{"formula": "tetragonal Sn2Ba3 (100) surface", "sg": "P4_32_12, No. 96", "case": "6.5 Å film", "xc": "LDA", "remark": "doubtful: it includes the strain energy of another functional's geometry", "surface energy γ [J m⁻²]": 0.57}
{"formula": "monoclinic Hg2As3Br", "sg": "C2/c, No. 15", "xc": "r2SCAN", "ΔHf [eV per atom]": -0.25}